First-principles data

## alpha-quartz SiO2 (space group P3221), As on Si's site next to B on Si's site, charge -1, spin 1/2, about C1 symmetry, nucleus: O with 1 Si at 1.61 Å and 1 As at 1.76 Å, 1.76 Å from the atom with the most spin
HSE06 results
remark: this charge is never the stable one
smallest-magnitude principal value of the ¹⁷O hyperfine tensor: -15.2 MHz
¹⁷O principal hyperfine coupling constant (middle by magnitude): -15.4 MHz
largest-magnitude principal value of the ¹⁷O hyperfine tensor: -30.3 MHz
core correction A1c to the ¹⁷O Fermi-contact hyperfine coupling: 3.19 MHz